{"formula": "ZnHgTe2", "sg": "P3m1", "case": "(11-20) plane strained biaxially by -1.5%", "xc": "r²SCAN", "energy difference ΔE with respect to the unstrained lattice [meV atom⁻¹]": 3.389, "average of the two in-plane principal stresses (tension taken as positive) [GPa]": -1.117}
{"formula": "Ga6NP4As", "sg": "P3m1", "xc": "GGA-PBEsol", "elastic stiffness c44 [GPa]": 44.88, "Poisson's ratio (Voigt–Reuss–Hill average)": 0.273, "calculated Vickers hardness (empirical relation) [GPa]": 7.055, "longitudinal wave speed cL in a polycrystal [km s⁻¹]": 5.708, "transverse elastic wave velocity in the polycrystal [km s⁻¹]": 3.191, "Debye temperature derived from elastic moduli [K]": 396.1}
{"formula": "Zr3AlCN", "sg": "P-3m1", "xc": "GGA-PBEsol", "elastic stiffness c33 [GPa]": 265.5, "elastic stiffness c44 [GPa]": 112.9, "Poisson's ratio (Voigt–Reuss–Hill average)": 0.230, "longitudinal wave speed cL in a polycrystal [km s⁻¹]": 7.121, "transverse elastic wave velocity in the polycrystal [km s⁻¹]": 4.219, "Debye temperature derived from elastic moduli [K]": 562.5}
{"formula": "ErIrSi3", "sg": "I4mm", "xc": "SevenNet-0 (machine-learned potential)", "Hill shear modulus [GPa]": 26.83, "polycrystalline Young's modulus (Hill) [GPa]": 75.27, "elastic stiffness c11 [GPa]": 155.1, "elastic stiffness c12 [GPa]": 97.53, "elastic stiffness c13 [GPa]": 123.1, "elastic stiffness c33 [GPa]": 187.6}
{"formula": "CsRb2TaPo4", "sg": "I-42m", "xc": "r²SCAN+D3(BJ)", "static relative permittivity": 9}
{"formula": "CoGe", "sg": "P6/mmm", "xc": "HSE", "remark": "without LO-TO splitting", "highest Γ-point phonon frequency [cm^-1]": 388}
{"formula": "rhombohedral graphite (C)", "sg": "R-3m", "case": "+3.38% shear strain between [1-100] and [11-20]", "xc": "GFN1-xTB (tight binding)", "energy difference ΔE with respect to the unstrained lattice [meV atom⁻¹]": 12.70, "shear stress [GPa]": 14.09}
{"formula": "W2Ta", "sg": "Cmcm", "case": "on the lattice of W2Mo", "xc": "MACE-MPA-0 (machine-learned potential)", "softest optical mode frequency at q = 0 (negative if unstable) [cm^-1]": 131.4}